First-principles data

rev-vdW-DF2 run on CH2CH adsorbed on Ru(0001) precovered with 9.8 CH per nm², 1.02 nm² cell finished: shortest C-Ru distance (adsorbate C, surface Ru) = 2.04 Å, shortest H-Ru distance (adsorbate H, surface Ru) = 1.91 Å, r_max(C–H), adsorbate-internal bonds = 1.18 Å, length of the C–C bond in the adsorbed state = 1.41 Å